Simulation summary

| Compound | Symmetry | Theory | Elastic constant C13 [GPa] | Elastic constant C33 [GPa] | Elastic constant C44 [GPa] | Poisson's ratio (Hill average) | Longitudinal speed of sound in a polycrystal [km/s] | Transverse speed of sound in a polycrystal [km/s] |
|---|---|---|---|---|---|---|---|---|
| TiTa2W | P4/mmm | GGA-PBEsol | 149.3 | 252.2 | 41.20 | 0.384 | 4.209 | 1.829 |